1. monoclinic ZrO2 (P21/c), Al on Zr's site next to interstitial F, charge -1, spin 1/2, about C1 symmetry, nucleus: O with 1 O at 2.07 Å and 3 Zr at 2.21 to 2.26 Å, part of the defect and with the most spin: HSE06 (remark: this charge is never the stable one) l = 1 component of the spin population in the atom's PAW sphere 0.530 electrons
2. S adsorbed on clean Mo(211), coverage 8.3 nm⁻², reaction 1/2 S2(g) → S(surface), 0.97 nm² supercell: r²SCAN+rVV10 (remark: this method missed its lab check; a rebuilt layer, which a real surface needn't reach; r2SCAN+rVV10's magnetism here may be an artefact) mean reaction energy between zero coverage and this coverage -3.49 eV, mean ΔE_rxn from 6.2 nm⁻² up to this coverage -2.86 eV
3. amorphous In-Ga-Zn oxide (In:Ga:Zn = 2:3:1), hydroxyl's O at an O vacancy holding two H (charge +2): r²SCAN ΔSCF (remark: a learned potential made the glass; without the cell's charged background, about 0.2 eV higher per unit of positive charge; some sites include a lasting rearrangement of the glass) average O 1s chemical shift from the mean oxygen binding energy in the defect-free film (8 sites) 1.54 eV, O 1s core-level binding energy shift relative to the O average in the defect-free film (minimum over 8 sites) 1.33 eV, O 1s core-level shift (CLS) from the mean O 1s BE of the defect-free film, maximum across 8 sites 2.36 eV
4. fluorine-terminated m-ZrO2(-111) with a F surface density of 18.0 nm⁻², reaction Zr* + PEt3(g) → Zr(PEt3)* at a top Zr atom (originally bonded to 6 F; already out on the surface, 6.4 Å from its lattice site), 1.33 nm² supercell with the surface rebuilt: r²SCAN+rVV10 (remark: not checked against measurements; a state may be metastable; the surface has many rebuilt forms, and lower ones may exist; the surface is metastable, as it has a lower form) ΔE_uptake of the ligand -1.96 eV
5. monoclinic HfO2 (P21/c), Zr on Hf's site next to a vacancy of O, charge -1, spin 1/2, on the O site with 4 Hf at a mean 2.20 Å, about C1 symmetry, nucleus: Hf with 7 O at 2.04 to 2.25 Å, 5.74 Å from the atom with the most spin: HSE06 (remark: hardly checked against measurements for such a metal; the orbital term is left out, and may be large; the isotropic part lacks core polarization) hafnium-177 hyperfine interaction tensor eigenvalue closest to zero 15.4 MHz, ¹⁷⁷Hf HFC principal value Aii (second largest in magnitude) 16.3 MHz, principal component of A(¹⁷⁷Hf) with the largest absolute value 16.8 MHz
6. N(CH3)3 on the Al/Cu-terminated (101) facet of the θ phase of CuAl2: rev-vdW-DF2 (remark: this method missed its lab check) adsorption energy E_ads (negative = bound) -1.04 eV, energy of formation from CH4(g), NH3(g) and H2(g) 1.58 eV
7. clean W(110), reaction Cl* + AlMe2* → AlMe2Cl (ligand's removal by a reducing agent's fragment; following AlMe2Cl → AlMe2* + Cl*; the grafted Al is bonded to four W of the surface), 1.13 nm² supercell: r²SCAN+rVV10 (remark: not checked against measurements; the starting surface has a lower form) activation energy 0.45 eV, overall kinetic barrier for reaction and desorption (largest cumulative climb between any state and a later one) 2.79 eV
8. HfO2/SiO2 on a (001)-oriented silicon substrate, Si atom (bonded to 3 O at 1.61 to 1.65 Å and 1 Si at 2.38 Å; 1.3 Å from the defect's centre; 1.7 Å into the amorphous SiO2 from the SiO2/HfO2 interface nearest the channel's upper face) at an O vacancy (charge 0; 1.6 Å into the amorphous SiO2 from the SiO2/HfO2 interface nearest the channel's upper face) in a stack: r²SCAN ΔSCF on HSE06 geometries (remark: atoms' shifts narrowly missed their lab check; one small model of the interface; the frozen core made Si's shifts 12% too large in test molecules) Si 2p binding energy shift with respect to the same atom without the defect -0.46 eV
9. a-SiO2 with 4.1 surface OH sites per nm², band of the Si-O stretch of O bonded to Hf and Si (mixed with the symmetric Hf-O stretch of O bonded to Hf and Si; the higher in wavenumber of 2 such; one mode per cell) at the reacting site after the step O-H* + O-HfBr3* → (O)2HfBr2* + HBr (earlier: HfBr4 binds at O-H and loses Br as HBr), 1.5 nm² surface cell: PBEsol (remark: such values missed their lab check in r2SCAN+rVV10; one small patch, and a learned potential made the glass; the product may have lower forms) band position (harmonic approximation) 1057 cm-1
10. hexagonal GaN (P6_3mc), F_N at the perfect basal screw dislocation, Burgers vector 1/3⟨11-20⟩, line along ⟨11-20⟩, core structure: shuffle set, in the middle of a six-membered ring, one defect per 12.7 Å of line: dielectric-dependent r²SCAN hybrid on r²SCAN geometries (remark: the same calculation in r2SCAN missed its lab check in Si) defect–dislocation binding energy for q = +2, positive for attraction 1.52 eV
11. AsH3 adsorbed on hydroxylated bixbyite Y2O3(111), with 3.1 bridging OH per nm², coverage 0.52 per nm², intact: ωB97M-V//r²SCAN+rVV10 (remark: not checked against measurements) adsorption energy (negative if bound) -0.47 eV
12. α-AlF3, point defect C_Al: r2SCAN (remark: the spin is unsure) local magnetic moment on the C atom in charge state -4, within its PAW sphere 0.47 μ_B
13. orthorhombic PdSi (Pnma), free-standing [100] NW (diameter 0.45 nm), Pd3Si3 per period, 6 atoms in total: r2SCAN (remark: partly reconstructed from the ideal cut) average relaxation-induced bond strain with respect to the ideal as-cut geometry -5.3 %, maximum wire width measured from nucleus to nucleus 3.5 Å
14. hydrogen-passivated Si0.5Ge0.5(100)-2×1 surface with a single H bonded to every dimer atom, etch step (*Ge)2(*SiH)Ge• + Cl2(g) → (*Ge)2(*SiH)GeCl + Cl(g) (the dangling bond taking Cl from Cl2), cell area 1.22 nm²: HSE06-D3(BJ)//r²SCAN+rVV10 (remark: not checked against measurements; one random arrangement of the alloy; other bonds change too) E_des of the gaseous product 1.60 eV
15. cubic NiAl (Pm-3m), B randomly substituted for Al, concentration 24% on the aluminum sublattice, 11.8 per 100 sites overall: LDA on PBEsol geometries (remark: the lattice partly rebuilt itself on relaxing; not fully relaxed) electronic density of states at the Fermi energy, N(EF) 0.36 states/(eV atom)
16. O vacancy with 2 N in place of 2 O beside it near the interface of orthorhombic Hf0.5Zr0.5O2(100) on amorphous Al2O3, 0.7 Å into the a-Al2O3 from interface 1: r2SCAN (remark: one site in one model; a metastable level in HSE06; the same calculation in HSE06 missed its lab check) trap level Et(+2/+1) referenced to EV of orthorhombic Hf0.5Zr0.5O2 1.75 eV, trap level Et(+1/0) referenced to EV of orthorhombic Hf0.5Zr0.5O2 1.60 eV